At the r2SCAN+D4 level, a neutral native Au interstitial in tetragonal BaMg2Au2 (space group #139) (25-atom cell, from the pure elements) (remark: doubtful: it includes the strain energy of another functional's geometry) shows a ΔEf of 0.70 eV.
At the DFT-PBEsol level, the (010) surface of InGa4NAs4 (space group Cm) (7.8 Å film) shows a VBM depth below vacuum of 5.09 eV.
At the DFT (r2SCAN) level, a neutral C interstitial in cubic CaCu7O12 (space group #204) (40-atom cell) shows a max. displacement of host atoms of 1.175 Å.
According to DFT (r2SCAN), Al substituting for Si in HfGe2Si3N8 (space group R-3m) (1 in 6) has an energy of substitution of 0.47 eV.
According to DFT-PBEsol, the (010) orthorhombic Co3Si surface (space group #63) (7.3 Å film) has a density of states N(E) averaged over approximately EF ± 0.2 eV of 1.238 states/eV per atom, a spin polarisation in the vicinity of the Fermi level of -49.64 % and a maximum local spin moment of 1.799 μ_B.
At the DFT-PBEsol level, monoclinic In5Se (space group #8) shows an average volume per atom of 26.3 Å³/atom.
According to DFT (r2SCAN), cubic Nb2AlMo (space group #225) has an average volume per atom of 16.8 Å³/atom.
At the DFT (LDA) level, La on the U site (18-fold site) in hexagonal UCo4B (space group #191) (1 in 6) (remark: doubtful) shows a density of states N(E) averaged over approximately EF ± 0.4 eV of 1.247 states/eV per atom, a spin polarisation in the vicinity of the Fermi level of -24.12 %, a total spin magnetic moment of the cell of 5.019 μ_B and a maximum local spin moment of 0.915 μ_B.